Simulation summary

At the ωB97X-D3(BJ) level, gaseous RuI2(CO)2⁺ (doublet, cation of: dicarbonyldiiodoruthenium) shows a center–ligand internuclear distance R(Ru–I) of 2.498 Å, a center–ligand internuclear distance R(Ru–C) of 1.857 Å, a C–Ru–C angle of 88 °, a smallest C–Ru–I bond angle of 96 °, a maximum C–Ru–I valence angle of 97 ° and an I–Ru–I angle of 162 °.
At the ωB97X-D3(BJ) level, gaseous RuI(CO)3⁺ (singlet, cation of: tricarbonyliodoruthenium) shows a Ru–I distance of 2.482 Å, a minimum center–ligand bond length r(Ru–C) of 1.866 Å, a maximum centre-to-ligand Ru–C distance of 1.981 Å, a min ∠C-Ru-C of 90 °, a maximum bond angle θ(C-Ru-C) of 92 ° and a smallest C–Ru–I bond angle of 101 °.